We ran r2SCAN with spin–orbit coupling on holes in Ba3Tb2O5Cl2 in I4/mmm and found that its 300 K Seebeck coefficient when doped to 1e+18 carriers per cubic centimeter is 554 μV/K, its 300 K Seebeck coefficient when doped to 1e+19 carriers per cubic centimeter is 357 μV/K, its 300 K Seebeck coefficient when doped to 1e+20 carriers per cubic centimeter is 174 μV/K and its 300 K Seebeck coefficient when doped to 1e+21 carriers per cubic centimeter is 63 μV/K. We ran r²SCAN on Sm2ReO5 in P4/n and found that its Frohlich constant for electrons is 2.42, its electron polaron binding energy is 137 meV, its electron polaron mass is 1.7 m_e, its hole Fröhlich parameter αh is 3.50, its stabilisation energy of the hole polaron is 207 meV and its average LO phonon energy is 56 meV. We ran r²SCAN on orthorhombic Ba2La4CuPtO10 in #65 and found that its O a-axis RMS displacement at 298 K is 0.103 Å, its rms vibrational amplitude of O in the b direction at 298 K is 0.101 Å and its 298 K rms displacement ⟨u_c²⟩^(1/2) of oxygen atoms is 0.093 Å. When alpha-manganese(II) sulfate (at a temperature of 300 K) is calculated with r2SCAN+U, the lattice thermal conductivity κL in the a direction is 5.0 W/(m·K), the κL along b is 3.1 W/(m·K) and the lattice thermal conductivity κl in the c direction is 3.6 W/(m·K).